r²SCAN+rVV10 run on CsLaI4 in Cmc21, No. 36 finished: mean Bader charge (Cs) = 0.85 e, mean Bader charge (La) = 1.88 e, mean Bader charge (I) = -0.68 e
r2SCAN run on Sc6IrGa3 in P21/m, No. 11 finished: mean Bader charge (Sc) = 1.34 e, mean Bader charge (Ir) = -2.81 e, mean Bader charge (Ga) = -1.74 e
r2SCAN run on ScHfSi4 in Amm2 finished: mean Bader charge (Sc) = 1.46 e, mean Bader charge (Hf) = 1.48 e, mean Bader charge (Si) = -0.74 e
r²SCAN+U run on CeHg2In3Cl6 in C2/m finished: mean Bader charge (Ce) = 2.09 e, mean Bader charge (Hg) = -0.07 e, mean Bader charge (In) = 0.82 e, mean Bader charge (Cl) = -0.73 e
r²SCAN+rVV10 run on CuAuGa2Te4 in I-42m, No. 121 finished: mean Bader charge (Cu) = 0.20 e, mean Bader charge (Au) = -0.29 e, mean Bader charge (Ga) = 0.68 e, mean Bader charge (Te) = -0.32 e
r2SCAN run on Y2Fe2C3 in C2/m finished: mean Bader charge (Y) = 1.73 e, mean Bader charge (Fe) = 0.53 e, mean Bader charge (C) = -1.50 e
r2SCAN run on SrRuAgP in P4/nmm, No. 129 finished: mean Bader charge (Sr) = 1.40 e, mean Bader charge (Ru) = -0.19 e, mean Bader charge (Ag) = -0.49 e, mean Bader charge (P) = -0.72 e
r²SCAN+rVV10 run on Tl6SeS2 in P31m, No. 157 finished: mean Bader charge (Tl) = 0.47 e, mean Bader charge (Se) = -0.87 e, mean Bader charge (S) = -0.96 e
r²SCAN+rVV10 run on LaScSb2 in R-3m, No. 166 finished: mean Bader charge (La) = 1.55 e, mean Bader charge (Sc) = 1.60 e, mean Bader charge (Sb) = -1.57 e
r²SCAN+rVV10 run on C10H6CrO5 in P-1, No. 2 finished: mean Bader charge (Cr) = 1.19 e, mean Bader charge (H) = 0.22 e, mean Bader charge (C) = 0.37 e, mean Bader charge (O) = -1.23 e
r2SCAN run on NiPtAg2 in P4mm, No. 99 finished: mean Bader charge (Ni) = 0.31 e, mean Bader charge (Pt) = -0.38 e, mean Bader charge (Ag) = 0.04 e
r²SCAN+rVV10 run on BiCrSe2 in R-3m, No. 166 finished: mean Bader charge (Bi) = 0.41 e, mean Bader charge (Cr) = 1.26 e, mean Bader charge (Se) = -0.84 e
r2SCAN run on Mg2Rh5GaP2 in P4/mbm, No. 127 finished: mean Bader charge (Mg) = 1.66 e, mean Bader charge (Rh) = -0.63 e, mean Bader charge (Ga) = 0.37 e, mean Bader charge (P) = -0.28 e
r2SCAN run on NiPt5 in Cmmm finished: mean Bader charge (Ni) = 0.57 e, mean Bader charge (Pt) = -0.11 e
r²SCAN+U run on NaCe(CO3)2 in Pmc21, No. 26 finished: mean Bader charge (Na) = 0.90 e, mean Bader charge (Ce) = 2.28 e, mean Bader charge (C) = 2.36 e, mean Bader charge (O) = -1.32 e
r2SCAN run on YHfPd2 in R-3m finished: mean Bader charge (Y) = 1.71 e, mean Bader charge (Hf) = 1.47 e, mean Bader charge (Pd) = -1.59 e
r2SCAN run on Gd3ZnO in Pm-3m, No. 221 finished: mean Bader charge (Gd) = 1.10 e, mean Bader charge (Zn) = -1.80 e, mean Bader charge (O) = -1.51 e
r2SCAN run on La8Zn2Ga in C2/m finished: mean Bader charge (La) = 0.63 e, mean Bader charge (Zn) = -1.63 e, mean Bader charge (Ga) = -1.81 e
r²SCAN+U+rVV10 run on RbScVBr6 in P-31c, No. 163 finished: mean Bader charge (Rb) = 0.87 e, mean Bader charge (Sc) = 1.93 e, mean Bader charge (V) = 1.36 e, mean Bader charge (Br) = -0.69 e
r2SCAN run on Ba3Zn2In4 in C2/m, No. 12 finished: mean Bader charge (Ba) = 1.18 e, mean Bader charge (Zn) = -0.45 e, mean Bader charge (In) = -0.66 e
r²SCAN+U+rVV10 run on K5VI8 in Cmmm finished: mean Bader charge (K) = 0.83 e, mean Bader charge (V) = 1.47 e, mean Bader charge (I) = -0.70 e
r2SCAN run on Ti3RhN in Pm-3m, No. 221 finished: mean Bader charge (Ti) = 1.44 e, mean Bader charge (Rh) = -2.33 e, mean Bader charge (N) = -2.00 e
r2SCAN run on Ba3SrMg8 in P3m1 finished: mean Bader charge (Ba) = 0.92 e, mean Bader charge (Sr) = 1.18 e, mean Bader charge (Mg) = -0.49 e
r2SCAN run on La2ScCo9 in R-3m, No. 166 finished: mean Bader charge (La) = 1.09 e, mean Bader charge (Sc) = 1.61 e, mean Bader charge (Co) = -0.42 e
r2SCAN run on ScMgRhSn in F-43m finished: mean Bader charge (Sc) = 1.37 e, mean Bader charge (Mg) = 1.54 e, mean Bader charge (Rh) = -1.88 e, mean Bader charge (Sn) = -1.03 e
r2SCAN run on Ba3Sn9Bi2 in Immm finished: mean Bader charge (Ba) = 1.26 e, mean Bader charge (Sn) = -0.32 e, mean Bader charge (Bi) = -0.47 e
r2SCAN run on ZrGa2 in I41/amd, No. 141 finished: mean Bader charge (Zr) = 1.25 e, mean Bader charge (Ga) = -0.62 e
r2SCAN run on AgGa5 in Cmmm, No. 65 finished: mean Bader charge (Ag) = -0.22 e, mean Bader charge (Ga) = 0.04 e
r²SCAN+rVV10 run on Cs2Sn2O3 in Pnma finished: mean Bader charge (Cs) = 0.80 e, mean Bader charge (Sn) = 1.21 e, mean Bader charge (O) = -1.34 e
r2SCAN run on Sc5Ir2Au2 in Cmce, No. 64 finished: mean Bader charge (Sc) = 1.60 e, mean Bader charge (Ir) = -2.17 e, mean Bader charge (Au) = -1.82 e
r2SCAN run on CsK5O in C2/c, No. 15 finished: mean Bader charge (Cs) = 0.58 e, mean Bader charge (K) = 0.19 e, mean Bader charge (O) = -1.51 e
r²SCAN+U run on CuFeCm2O6 in P21/c, No. 14 finished: mean Bader charge (Cu) = 1.35 e, mean Bader charge (Fe) = 1.89 e, mean Bader charge (Cm) = 2.14 e, mean Bader charge (O) = -1.25 e